Within r²SCAN, O substituting for N in rock-salt ZrN [Fm-3m] (1 in 16) is found to have an average DOS within approximately ±0.4 eV of the Fermi level of 0.311 states/eV per atom.